Q: What does hybrid DFT (HSE06) give for Bi2Sr2S5 (P-3m1)?
A: The calculated bandgap energy is 1.8 eV.

Q: What does r²SCAN+rVV10 give for Bi2Zr (C2/m)?
A: The density of states at the Fermi level is 0.30 per eV per atom.

Q: What does DFT (r2SCAN) give for Mn2ZnS4 (Fd-3m)?
A: The ħω_p is 2.35 eV, the root mean square (RMS) electron velocity on the Fermi surface is 2.96 ×10⁵ m/s, the interconnect figure of merit ρλ is 28.0 ×10⁻¹⁶ Ω m² and the transport spin polarization P_t is 100 %.

Task: estimate the hybrid DFT (HSE06) result for Sc6SnSe3S2 (C2/m).
Answer: calculated E_gap with SO coupling 0.00 eV

Task: estimate the DFT (r2SCAN) result for BaPdGe2 (Cmcm).
Answer: average volume of barium atoms by Bader partitioning 25.9 Å3, average volume of palladium atoms by Bader partitioning 21.9 Å3 and average volume of germanium atoms by Bader partitioning 23.2 Å3

Q: What does r²SCAN+rVV10 give for tungsten(VI) dichloride dioxide (Pmc21)?
A: The average partial charge on tungsten by Bader partitioning is 2.94 e, the average partial charge on oxygen by Bader partitioning is -1.02 e and the average partial charge on chlorine by Bader partitioning is -0.45 e.

Q: What does DFT (r2SCAN) give for Sn3PtIr2La3 (P-62m)?
A: The elastic stiffness constant C11 is 165 GPa, the elastic stiffness constant C12 is 71.7 GPa, the elastic stiffness constant C13 is 82.6 GPa, the elastic stiffness constant C33 is 178 GPa and the elastic stiffness constant C44 is 50.3 GPa.

Task: estimate the DFT (r2SCAN) result for Sn2Zn2La (I4/mmm).
Answer: unscreened Drude plasma frequency ħω_p 5.50 eV, lowest bare plasma energy over all polarisations 1.77 eV, lowest plasmon energy ħω_pl 12.59 eV, −Re(ε)/Im(ε) at a wavelength of 633 nm 0.30, total solar absorptance of an opaque surface 33 % and visible light transmittance of a 10 nm film 19 %